DFT results

* PtTe (space group R-3m), Pd substituting for Pt, 1 in 14: PBE+D3(BJ) DOS within ~0.4 eV of E_F 0.458 states/eV per atom
* NbSnS₂Se₂ (space group No. 156): PBE+D3(BJ) DOS within ~0.4 eV of E_F 0.342 states/eV per atom